Calculated properties

compound; space group; system; theory; remark; result
wurtzite GaN; P6_3mc, no. 186; F–F defect pair (F_N–F_N), lowest formation energy configuration for each q; DD-r2SCAN; "the pair may not be bound; its two charges lie on unlike sites or axes; not checked against measurements"; "transition level above valence band (+4/+2) 1.53 eV; pressure coefficient of the transition level's height above the valence band (+4/+2) -14 meV/GPa; pressure coefficient of the transition level's depth below the conduction band (+4/+2) 52 meV/GPa"
C substitutional at the S site of freestanding single-layer 1T-PtS2; -; -; r2SCAN+rVV10; such values missed their lab check; "transition level above valence band (+1/0) -0.21 eV; transition level below conduction band (+1/0) 2.27 eV; transition level relative to the vacuum level (+1/0) -6.88 eV; transition level above valence band (0/-1) 1.98 eV; transition level below conduction band (0/-1) 0.08 eV; transition level relative to the vacuum level (0/-1) -4.70 eV"
alpha-Ga2O3; -; Hf substituting for Ga (Hf_Ga); HSE06 + a hydrogenic model with r2SCAN's band mass; "spin-orbit coupling matters here, and is left out; less sure for a partly filled d or f shell; the host's gap may be too narrow; this method missed its lab check"; "transition level above valence band (+1/0) 4.62 eV; transition level below conduction band (+1/0) 0.02 eV"
Si-I; -; Sn–H defect pair (Sn_Si–H_i), total spin moment of 0 μB in the +1 charge state and 1 μB in the 0 charge state, with a metastable structure in the +1 charge state; r2SCAN meta-GGA; "one charge is never the lowest (negative U); one charge would lose its carrier to a band; this method missed its lab check"; "transition level above valence band (+1/0) -0.08 eV; transition level below conduction band (+1/0) 0.85 eV"
monoclinic GaInO4Zn; P2/m, no. 10; interstitial F (F_i), cation-ordered cell, minimum-energy defect configuration for every charge state; DD-r2SCAN; "the same atoms are lower as another defect; not checked against measurements"; "transition level above valence band (+1/0) 0.99 eV; pressure coefficient of the transition level's height above the valence band (+1/0) -20 meV/GPa; pressure coefficient of the transition level's depth below the conduction band (+1/0) 43 meV/GPa"
rhombohedral BaO3Ti; -; C substituting for Ba (C_Ba); HSE06 hybrid DFT; "not converged with the cell's size; the host's gap is unsure"; "transition level above valence band (+2/+1) 3.45 eV; transition level below conduction band (+2/+1) 0.84 eV; transition level above valence band (+1/0) 3.89 eV; transition level below conduction band (+1/0) 0.40 eV"
same-plane selenium divacancy in freestanding single-layer GeSe with the puckered structure; -; -; HSE06 hybrid DFT; such values missed their lab check; "transition level above valence band (+2/+1) -0.27 eV; transition level below conduction band (+2/+1) 2.18 eV; transition level relative to the vacuum level (+2/+1) -5.39 eV; transition level above valence band (-1/-2) 1.66 eV; transition level below conduction band (-1/-2) 0.25 eV; transition level relative to the vacuum level (-1/-2) -3.45 eV"
Ru_i in a-SiOCN:H (11% H); -; average of the lowest-energy sites of the cells; PBEsol on r2SCAN geometries; "not checked against measurements; the glass is a bond-switching model; an electronic state is unsure; this method may prefer other sites; inside a band"; transition level above valence band (+3/+2) -0.69 eV
ferroelectric LiNbO3; R3c; interstitial W; HSE06 hybrid DFT; "a lower state may be missing; spin-orbit coupling matters here, and is left out; less sure for a partly filled d or f shell; a charge may not be stable; the host's gap is unsure; the guest may have taken a host atom's site; this method missed its lab check"; "transition level above valence band (+2/+1) 4.21 eV; transition level below conduction band (+2/+1) 1.02 eV"
substitutional defect Pd_Se in an unsupported 2H-WSe2 sheet one monolayer thick; -; -; dielectric-dependent range-separated hybrid r2SCAN; such values missed their lab check; "transition level above valence band (0/-1) 2.25 eV; transition level below conduction band (0/-1) 0.33 eV; transition level relative to the vacuum level (0/-1) -3.52 eV"
β-N4Si3; P6_3/m, no. 176; Ti substituting for Si (Ti_Si); HSE06 hybrid DFT; "less sure for a partly filled d or f shell; the carriers may be the host's own; a charge may not be stable; the host's gap may be too narrow; this method missed its lab check"; "transition level above valence band (-1/-2) 5.41 eV; transition level below conduction band (-1/-2) 0.36 eV"
freestanding monolayer 2H-MoS2 under 2% biaxial tension with one Mo vacancy; -; -; dielectric-dependent range-separated hybrid r2SCAN; such values missed their lab check; "transition level above valence band (+1/0) 0.12 eV; transition level below conduction band (+1/0) 2.12 eV; transition level relative to the vacuum level (+1/0) -6.39 eV; transition level above valence band (0/-1) 1.16 eV; transition level below conduction band (0/-1) 1.08 eV; transition level relative to the vacuum level (0/-1) -5.35 eV"
freestanding 1T-HfS2 monolayer with one Hf vacancy; -; -; dielectric-dependent range-separated hybrid r2SCAN; "one charge is never the lowest in HSE06 (negative U); such values missed their lab check"; "transition level above valence band (-1/-2) 1.76 eV; transition level below conduction band (-1/-2) 1.29 eV; transition level relative to the vacuum level (-1/-2) -5.73 eV"
orthorhombic O2Zr; Pca2_1, no. 29; Re substituting for Zr (Re_Zr); r2SCAN with HSE06 band edges; "spin-orbit coupling matters here, and is left out; less sure for a partly filled d or f shell; the host's gap may be too narrow"; "transition level above valence band (+3/+2) 1.71 eV; transition level below conduction band (+3/+2) 3.79 eV; transition level above valence band (+2/+1) 1.99 eV; transition level below conduction band (+2/+1) 3.51 eV; transition level above valence band (+1/0) 3.11 eV; transition level below conduction band (+1/0) 2.39 eV"
trigonal FOY; -; N substituting for F (N_F); DD-RSH-CAM; the host's gap may be too wide; "transition level above valence band (-1/-2) 4.59 eV; transition level below conduction band (-1/-2) 3.93 eV"
alpha-Al2O3; R-3c; Y on Al's site, in its lowest form at each charge; HSE06 hybrid DFT; not checked against measurements; "transition level above valence band (+1/0) 0.41 eV; pressure coefficient of the transition level's height above the valence band (+1/0) -7 meV/GPa; pressure coefficient of the transition level's depth below the conduction band (+1/0) 59 meV/GPa"
monoclinic Al7InN8; Cm, no. 8; S substituting for N (S_N), ordered-alloy cell, site 2a, Al coordination number 4, mean interatomic distance to these Al atoms 1.94 Å; HSE06 + a hydrogenic model with r2SCAN's band mass; "the host's gap may be too narrow; this method missed its lab check"; "transition level above valence band (+1/0) 4.50 eV; transition level below conduction band (+1/0) 0.05 eV"
ordered inverse spinel O4SnZn2; P4_122, no. 91; Pb substituting for Zn (Pb_Zn), substitutional on Wyckoff letter c (multiplicity 4), oxygen coordination number 4, mean neighbour distance 1.99 Å; DD-RSH-CAM; "spin-orbit coupling matters here, and is left out; the host's gap may be too wide"; "transition level above valence band (+2/+1) 2.67 eV; transition level below conduction band (+2/+1) 2.11 eV; transition level above valence band (+1/0) 2.95 eV; transition level below conduction band (+1/0) 1.83 eV"
monoclinic Al3N4Y; Cm, no. 8; W substituting for Al (W_Al), ordered-alloy cell, site 2a, N coordination number 4, mean interatomic distance to these N atoms 1.96 Å; G0W0@r2SCAN + r2SCAN relaxation energies; "spin-orbit coupling matters here, and is left out; less sure for a partly filled d or f shell; the host's gap may be too narrow; not converged with the cell's size; not checked against measurements"; transition level above valence band (+2/+1) 2.66 eV
O2 at the Se site of a free-standing CdI2-type (1T) HfSe2 monolayer; -; -; HSE06 hybrid DFT; "the same atoms are lower as another defect; such values missed their lab check"; "transition level above valence band (0/-2) 0.80 eV; transition level below conduction band (0/-2) 0.56 eV; transition level relative to the vacuum level (0/-2) -5.34 eV"
4H-SiC; P63mc; Co on C's site, on the 2a site with 4 Si neighbours at a mean 1.89 Å; DD-RSH-CAM; "less sure for a partly filled d or f shell; a charge may not be stable; this method missed its lab check"; "transition level above valence band (+1/0) 2.54 eV; transition level below conduction band (+1/0) 0.80 eV; transition level above valence band (0/-1) 2.66 eV; transition level below conduction band (0/-1) 0.67 eV"
cubic AsIn4P3; P-43m, no. 215; interstitial N (N_i), alloy with an ordered atomic arrangement; HSE06 hybrid DFT; "a lower state may be missing; this method missed its lab check"; "transition level above valence band (+1/0) 0.32 eV; transition level below conduction band (+1/0) 0.83 eV"
monoclinic HfO2; P21/c; interstitial Ru; HSE06 hybrid DFT; "a lower state may be missing; less sure for a partly filled d or f shell; the host's gap may be too narrow; this method missed its lab check"; "transition level above valence band (+1/0) 3.85 eV; transition level below conduction band (+1/0) 1.83 eV; transition level above valence band (0/-2) 4.90 eV; transition level below conduction band (0/-2) 0.78 eV"
rhombohedral Sb2Te3; R-3m, no. 166; C substituting for Sb (C_Sb); HSE06 hybrid DFT; "an unsure finite-size correction; spin-orbit coupling matters here, and is left out; a charge may not be stable; this method missed its lab check"; "transition level above valence band (+1/0) 0.12 eV; transition level below conduction band (+1/0) 0.31 eV; transition level above valence band (0/-1) 0.25 eV; transition level below conduction band (0/-1) 0.18 eV"
2H-WS2; P63/mmc; Er on W's site; HSE06 + a hydrogenic model with r2SCAN's band mass; "the carriers may be the host's own; not checked against measurements; 4f levels left out"; "transition level above valence band (0/-1) 0.09 eV; transition level below conduction band (0/-1) 1.50 eV"
zinc-blende GaSb; F-43m, no. 216; As substituting for Ga (As_Ga); G0W0@r2SCAN + r2SCAN+rVV10 relaxation energies; "an unsure finite-size correction; a charge may not be stable; spin-orbit coupling matters here, and is left out; not converged with the cell's size; not checked against measurements"; transition level above valence band (+2/+1) 0.11 eV
Re on Mo's site beside an adatom of H in free-standing monolayer 2H-MoSe2; -; -; r2SCAN+rVV10 with spin–orbit coupling; "the same atoms are lower as another defect; such values missed their lab check"; "transition level above valence band (0/-1) 1.97 eV; transition level below conduction band (0/-1) -0.50 eV; transition level relative to the vacuum level (0/-1) -3.51 eV"
Ru interstitial in a-La2Si2O7; -; average of the lowest-energy sites of the cells; r2SCAN+rVV10 on r2SCAN geometries; "not checked against measurements; a learned potential made the glass"; "transition level above valence band (+4/+3) 1.00 eV; transition level above valence band (+3/+2) 1.59 eV; transition level above valence band (+2/+1) 2.56 eV; transition level above valence band (+1/0) 2.82 eV; transition level above valence band (0/-1) 3.60 eV"
Re substitutional at the Zr site of freestanding single-layer 1T-ZrSe2; -; -; r2SCAN+rVV10; such values missed their lab check; "transition level above valence band (0/-1) 0.85 eV; transition level below conduction band (0/-1) 0.00 eV; transition level relative to the vacuum level (0/-1) -5.14 eV; transition level above valence band (-1/-2) 1.17 eV; transition level below conduction band (-1/-2) -0.33 eV; transition level relative to the vacuum level (-1/-2) -4.81 eV"
B-Nb2O5; -; Mo substituting for Nb (Mo_Nb); r2SCAN with HSE06 band edges; "less sure for a partly filled d or f shell; a charge may not be stable; the host's gap is unsure"; "transition level above valence band (0/-1) 3.56 eV; transition level below conduction band (0/-1) 0.50 eV; transition level above valence band (-1/-2) 3.60 eV; transition level below conduction band (-1/-2) 0.46 eV"
orthorhombic AsGeSe; Pnna, no. 52; interstitial Si (Si_i); HSE06 hybrid DFT; "a lower state may be missing; the guest may have taken a host atom's site; this method missed its lab check"; "transition level above valence band (+1/0) 1.09 eV; transition level below conduction band (+1/0) 1.22 eV"
alpha-OSn; P4/nmm, no. 129; Cl substituting for O (Cl_O); DD-RSH-CAM + a hydrogenic model with r2SCAN's band mass; "an unsure finite-size correction; the host's gap may be too wide; this method missed its lab check"; "transition level above valence band (+1/0) 0.49 eV; transition level below conduction band (+1/0) 0.01 eV"